Computed values

With r2SCAN, we obtain for Sr₂TiO(AsO₄)₂ (Cc) a first-neighbor distance r(As–O) of 1.66 Å, a first-neighbor distance r(Ti–O) of 1.73 Å and a first-neighbor distance r(Sr–O) of 2.55 Å.
Calculations on Sr₅V₃O₁₃ (P6₃/m) with r2SCAN yield a first-neighbor distance r(V–O) of 1.70 Å and a first-neighbor distance r(Sr–O) of 2.50 Å.
Calculations on Sn2Sb2Se5 (P-3m1) with r²SCAN+rVV10 yield a first-neighbor distance r(Sb–Se) of 2.80 Å and a first-neighbor distance r(Sn–Se) of 2.95 Å.
Calculations on CaMgNiH₄ (P2₁3) with r2SCAN yield a first-neighbor distance r(Ni–H) of 1.56 Å, a first-neighbor distance r(Mg–H) of 2.10 Å and a first-neighbor distance r(Ca–H) of 2.45 Å.
With r²SCAN+rVV10, we obtain for rhombohedral cesium triiodogermanate a first-neighbor distance r(Ge–I) of 2.76 Å and a first-neighbor distance r(Cs–I) of 4.16 Å.
Calculations on FrLaF₄ (Pnma) with r2SCAN yield a first-neighbor distance r(La–F) of 2.32 Å and a first-neighbor distance r(Fr–F) of 2.92 Å.
With r2SCAN, we obtain for Mg₂Nb₂O₇ (C2/m) a first-neighbor distance r(Nb–O) of 1.83 Å and a first-neighbor distance r(Mg–O) of 2.02 Å.
With r²SCAN+U, we obtain for ZnNi₂F₆ (P4₂/mnm) a first-neighbor distance r(Ni–F) of 2.00 Å and a first-neighbor distance r(Zn–F) of 2.02 Å.
With r2SCAN, we obtain for Bi₃AuO₆ (P2/m) a first-neighbor distance r(Au–O) of 2.00 Å and a first-neighbor distance r(Bi–O) of 2.23 Å.
Calculations on silicon ditelluride (SiTe₂) (I4̄2d) with r²SCAN+rVV10 yield a first-neighbor distance r(Si–Te) of 2.52 Å.
With r2SCAN, we obtain for CdPt₃O₆ (Cmmm) a first-neighbor distance r(Pt–O) of 1.99 Å and a first-neighbor distance r(Cd–O) of 2.30 Å.
With r2SCAN, we obtain for LiLaO₂ (P2₁/c) a first-neighbor distance r(Li–O) of 1.91 Å and a first-neighbor distance r(La–O) of 2.41 Å.